{"formula": "As1 In2 Sb1", "sg": "No. 156", "case": "(11-20) surface plane, t_film = 4.5 Å", "xc": "revPBE+D3(BJ)", "remark": "doubtful: it includes the strain energy of another functional's geometry", "surface energy [J/m²]": 0.52}